gas-phase reaction W(NtBu)2(OiPr)2 → W(NtBu)2H(OiPr) + Me2CO
functional: ωB97M(2)//PBE0-D3(BJ)
remark: not checked against measurements
ΔH_rxn at 298 K: 144.9 kJ/mol

surface-hydroxylated m-HfO2(-111) (2.3 OH_t and 2.3 OH_br per nm²), F atom (in F5Mo; bonded to Mo; one of 2 alike) of the adsorbed product of the step O-H* + MoF6 → O-MoF5* + HF, coverage = 0.76/nm2
functional: r²SCAN ΔSCF on r²SCAN+rVV10 geometries
remark: not checked against measurements; the product may have lower forms
F 1s binding energy shift relative to F bonded to Mo in gas-phase MoF6: -3.37 eV
F 1s XPS shift due to initial-state effects, relative to Mo-bound F in MoF6 vapor: -2.09 eV
final-state effect on the F 1s core-electron binding energy shift from F bonded to Mo in gaseous MoF6: -1.28 eV

Si on S's site in free-standing monolayer 1T-SnS2
functional: r²SCAN+rVV10
remark: the same atoms are lower as another defect; such values missed their lab check
(+2/+1) thermodynamic transition level above the valence band edge: 0.70 eV
(+2/+1) thermodynamic transition level below the conduction band edge: 1.25 eV
(+2/+1) charge transition level relative to the vacuum level: -6.41 eV

Ru(CH2CHCH2)2(ads) → Ru(CH2CHCH2)(CH2CHCH)(ads) + H(ads) on the Ru(0001) surface
functional: optB88-vdW//rev-vdW-DF2
remark: this method puts whole depositions too far uphill
energy of reaction with all species adsorbed separately: -0.54 eV

Sb on Sn's site in free-standing monolayer SnO
functional: dielectric-dependent range-separated hybrid r²SCAN
remark: a further charge may be stable
q at EF = E_VBM + Eg/2: 1 e
most positive stable charge state: 1 e
lower end of the range of stable charges: -2 e

perovskite SrTiO3 with 3 Ba for Sr in 4 formula units, lowest arrangement found, (111) film at +2% biaxial strain, space group Pm, pseudocubic axes a ≤ b ≤ c
functional: DFT-LDA
remark: not checked against measurements; for one orientation of the dopants
cell length a: 3.962 angstrom
length of lattice vector b: 3.969 angstrom
c-axis length: 3.969 angstrom
formula unit volume Vfu: 62.38 Å3
average bond angle at anions shared by neighboring octahedra: 172.3 degrees
largest cell-angle deviation Δθ_max from 90°: 1.1 degrees

saddle point of the gas-phase NbCl5 + (CH3)3CNH2 → Nb((CH3)3CNH)Cl4 + HCl protolysis step, along the singlet reaction coordinate
functional: ωB97X-D3(BJ)
imaginary frequency magnitude: 458 cm^-1
sum of Hirshfeld charges on the atoms of the first reactant: -0.03 e

reaction Ge(OH)2(g) → Ge(OH)(g) + OH(g)
functional: CCSD(T)//ωB97X-D3(BJ)
remark: not checked against measurements
dissociation energy at 0 K: 4.57 eV

pristine Co(0001), reaction Ru(EtCp)2 → C14H17Ru* + H* (by C-H scission; Ru(EtCp)2 = bis(ethylcyclopentadienyl)ruthenium) at a full inhibitor layer of butanal (bound by butanal → C4H7O* + ½ H2; 6.1 per nm²), less one molecule per cell,, at a gas pressure of 10 Pa, in a 1.47 nm² simulation cell
functional: transition-state theory on optB88-vdW//r²SCAN+rVV10
remark: not checked against measurements; the reference layer relaxed to a lower form; with estimated vibrations
activation energy for reaction out of the adsorbed state from the Arrhenius equation at 250 °C: 1.51 eV
decadic logarithm of the rate coefficient in s⁻¹ for reaction out of the adsorbed state at 250 °C: -1.5
lg(k_rev/s⁻¹), T = 250 °C: 9.5
log10 of the reaction probability per surface collision at 250 °C: -13.9

monoclinic (P21/c) HfO2 with Al on 12.5% of the cation sites and compensating vacancies on 3.12% of the O sites, clamped to the polar phase's (001) plane at -2% biaxial strain, in its own lowest orientation, one quasi-random Hf28Al4O62 cell
functional: r²SCAN+rVV10
crystallographic density: 9.721 g cm⁻³
effective frequency of the polar lattice vibrations: 352 cm^-1

Al(C2H5)Cl adsorbed on Al/Co-terminated CoAl(110)
functional: RPBE//rev-vdW-DF2
remark: the same calculation in rev-vdW-DF2 missed its lab check
ΔEf [Al(s), CH4(g), HCl(g), H2(g) reference]: -0.52 eV

Si2H6* → SiH3SiH2* + H* on Mo(110) precovered with 8.9 Cl/nm², 1.12 nm² surface supercell
functional: rev-vdW-DF2
remark: this method missed its lab check on clean surfaces' barriers; the layer rearranges into a higher form than its reference, and a lower one may exist; the barrier may be far too high, as the top wasn't joined to the reactant; getting through the layer probably has a higher barrier; no saddle, as the path falls straight to the products
barrier along the proposed path, relative to the gas-phase reactant: 0.27 eV

the reaction WO(OH)* + H* → WO* + H2O* on W(110)
functional: r²SCAN+rVV10//rev-vdW-DF2
remark: this method puts whole depositions too far uphill
energy of reaction with all species adsorbed separately: 2.29 eV

Cu2O(100) with 5.6 bridging OH per nm² (a model of copper's native oxide), reaction O-H* + Mo(NtBu)2(NMe2)2 → O-Mo(NtBu)2(NMe2)* + HNMe2 (Mo(NtBu)2(NMe2)2 = bis(tert-butylimido)bis(dimethylamido)molybdenum), 1.43 nm² cell
functional: optB88-vdW//r²SCAN+rVV10
remark: r2SCAN+rVV10 missed its lab check on barriers
activation energy from the adsorbed state: 0.42 eV
transition-state energy relative to the separated reactants: -0.97 eV

Si(100)-(2×1), with one H on each dimer atom, reaction Si-H* + MoO2Cl2 → Si-Cl* + MoHO2Cl (ligand's swap with surface hydrogen), 1.18 nm² cell
functional: transition-state theory on r²SCAN+rVV10
remark: not checked against measurements
log10 of the reaction rate per free site in s⁻¹ from the gas at 1 Torr and 100 °C: -7.9
log10 of the reaction rate per free site in s⁻¹ from the gas at 1 Torr and 200 °C: -6.1
log10 of the reaction rate per free site in s⁻¹ from the gas at 1 Torr and 300 °C: -4.9
log10 of the reaction rate per free site in s⁻¹ from the gas at 1 Torr and 400 °C: -4.1
lg(k/s⁻¹), adsorbed state → TS, at 100 °C: -1.2
lg(k/s⁻¹), adsorbed state → TS, at 200 °C: 1.6

HfSiO4 (I41/amd, No. 141), germanium-on-hafnium substitution (Ge_{Hf}), charge -1, spin 1/2, about C2v symmetry, nucleus: Si with 4 O at 1.62 to 1.63 Å, 3.5 Å from the atom with the most spin, mean of 2 alike
functional: r²SCAN on HSE06 geometries
remark: this charge is never the stable one; the isotropic part lacks core polarization
A_iso(²⁹Si): -20.6 MHz
A_dip(²⁹Si) (A∥ = A_iso + 2A_dip): -1.93 MHz

gas-phase silylation reaction MoBr4 + Si2H6 → Mo(SiH3)Br3 + SiH3Br
functional: ωB97X-D3(BJ)
reacting Mo-Br bond length in reactant 1: 2.36 angstrom
first-reactant Mayer bond order for the Mo–Br bond that undergoes reaction: 1.17
q_Hirshfeld(Mo) in the first reactant: 0.49 e
length of the reacting Si–Si bond in the second reactant: 2.33 angstrom
Si-Si Mayer bond order (reacting bond, second reactant): 0.95
net atomic charge of the reacting Si in reactant 2 by Hirshfeld partitioning: 0.2 e

gas-phase electron-impact dissociative ionization CdH2 + e⁻ → H⁺ + CdH + 2e⁻
functional: PBE0-D3(BJ)//ωB97X-D3(BJ)
remark: not checked against measurements
reaction threshold energy from thermochemistry at 0 K: 16.56 eV

reaction TiCl4* + AlCl3* → AlCl4* + TiCl3* on the Al-terminated Al3Ti(110) surface
functional: optB88-vdW//rev-vdW-DF2
remark: the same calculation in rev-vdW-DF2 missed its lab check; the program warned about an electronic state; close to its periodic image, so may depend on the cell's size; only an estimate, as no saddle converged
reaction barrier referenced to the separately adsorbed reactants: 1.29 eV

antipolar orthorhombic (Pbca) ZrO2 with Si on 6.25% of the cation sites, clamped to the polar phase's (001) plane at -2% biaxial strain, in its own lowest orientation, one quasi-random Zr30Si2O64 cell
functional: DFT-LDA
remark: not checked against measurements
shortest pseudocubic lattice parameter: 4.904 angstrom
intermediate pseudocubic lattice constant: 5.066 angstrom
longest pseudocubic axis: 5.132 angstrom

low-density amorphous structure of InGaZnO4 at 5.53 grams per cubic centimetre, O atom (bonded to 2 In and 1 Ga; 2.22 Å from the defect) at interstitial H (charge +1; as a hydroxyl; nearest metals In at 2.5 Å, Zn at 2.6 Å, In at 2.6 Å, Zn at 2.7 Å and Ga at 2.9 Å)
functional: LAK on r²SCAN geometries
remark: such values missed their lab check; a learned potential made the glass; includes a lasting rearrangement of the glass
¹⁷O quadrupole coupling constant (C_Q): 5.21 MHz

4H-SiC (P63mc, No. 186), interstitial tungsten (W_{i}), 4H polytype, charge +1, spin 1/2, about C3v symmetry, nucleus: Si with 4 C at 1.88 to 1.89 Å, 3.67 Å from the atom with the most spin, mean of 3 alike
functional: PBEsol on HSE06 geometries
Voronoi spin population of the atom: 0.006 electrons

hexagonal wurtzite AlN having Ca on 12.5% of its cation sites and compensating vacancies on 4.17% of its N sites, relaxed lattice parameters and positions (zero stress), one Al42Ca6N46 SQS, no configurational averaging
functional: r2SCAN meta-GGA
remark: the same calculation in r2SCAN+rVV10 missed its lab check
ε∞,⊥: 4.61
electronic contribution-only relative permittivity ε∞,33, 3 ∥ c: 4.80

ilmenite-type LaLuO3, stress-free
functional: r²SCAN+rVV10
remark: not checked against measurements; the ilmenite-type cell's phonons weren't tested
excess energy over the perovskite form: 466.1 meV per formula unit